amorphous indium-zinc oxide (1:1 In:Zn), O atom (bonded to 3 In and 1 Zn at 2.09 to 2.19 Å), pristine, quenched model 6 by HSE06 on r2SCAN geometries (remark: such values missed their lab check; a learned potential made the glass) => C_Q(¹⁷O) 1.49 MHz
amorphous In-Ga-Zn oxide (In:Ga:Zn = 3:2:1), O atom (bonded to 4 In; 3.73 Å from the defect) at interstitial H (charge +1; as a hydroxyl; nearest metals Zn at 2.3 Å, In at 2.4 Å, In at 2.6 Å, In at 2.7 Å and In at 3.5 Å) by LAK on r2SCAN geometries (remark: such values missed their lab check; a learned potential made the glass) => C_Q(¹⁷O) -1.44 MHz
amorphous InGaZnO$_4$ generated with a cooling rate of 3 K/ps, O atom (bonded to 3 Ga; 3.09 Å from the defect) at an O vacancy with one H 2.1 Å away (charge -1; as H on metal; the missing O was bonded to 2 In, 1 Ga and 1 Zn; the metals nearest to the vacant site are In at 1.3 Å, In at 2.1 Å, Ga at 2.3 Å, Zn at 2.7 Å and Ga at 3.4 Å) by LAK on r2SCAN geometries (remark: such values missed their lab check; a learned potential made the glass; metals trap two of the electrons, and in HSE06 such forms are almost never as stable as charge +1) => C_Q(¹⁷O) 3.46 MHz
amorphous oxide with a metal composition of In:Ga:Zn = 10:1:1, O atom (bonded to 3 In and 1 Zn; 3.84 Å from the defect) at an O vacancy (charge +2; the missing O was bonded to 2 In and 1 Zn; nearest metals Zn at 2.2 Å, In at 2.3 Å, In at 2.9 Å, Ga at 3.0 Å and In at 3.6 Å) by HSE06 on r2SCAN geometries (remark: such values missed their lab check; a learned potential made the glass) => C_Q(¹⁷O) 3.53 MHz
amorphous oxide with a metal composition of In:Ga:Zn = 1:4:1, O atom (bonded to 3 Ga and 1 Zn at 1.90 to 2.10 Å), pristine, quenched model 8 by r²SCAN (remark: such values missed their lab check; a learned potential made the glass; the sign means little, as η is near 1) => C_Q(¹⁷O) -3.13 MHz, asymmetry parameter of the nuclear quadrupole interaction 0.92
amorphous oxide with a metal composition of In:Ga:Zn = 2:1:3, O atom (bonded to 2 In and 1 Ga; 3.04 Å from the defect) at an O vacancy (charge +2; the missing O was bonded to 3 In and 1 Ga; nearest metals In at 2.2 Å, In at 2.3 Å, In at 2.5 Å, Ga at 2.6 Å and Ga at 3.1 Å) by r²SCAN (remark: such values missed their lab check; a learned potential made the glass) => C_Q(¹⁷O) 5.01 MHz, asymmetry parameter of the nuclear quadrupole interaction 0.19
amorphous Ga-Zn oxide (Ga:Zn = 5:1), O atom (bonded to 3 Ga; 2.63 Å from the defect) at an O vacancy holding one H (charge +1; as H on metal; the missing O was bonded to 3 Ga; nearest metals Ga at 1.7 Å, Ga at 1.8 Å, Ga at 2.6 Å, Ga at 3.3 Å and Ga at 3.4 Å) by r²SCAN (remark: such values missed their lab check; a learned potential made the glass; includes a lasting rearrangement of the glass) => C_Q(¹⁷O) 5.71 MHz, asymmetry parameter of the nuclear quadrupole interaction 0.40
amorphous oxide with a metal composition of In:Ga:Zn = 5:1:3, O atom (bonded to 2 In and 2 Zn at 1.97 to 2.15 Å), pristine, quenched model 6 by r²SCAN (remark: such values missed their lab check; a learned potential made the glass) => C_Q(¹⁷O) 3.60 MHz, asymmetry parameter of the nuclear quadrupole interaction 0.17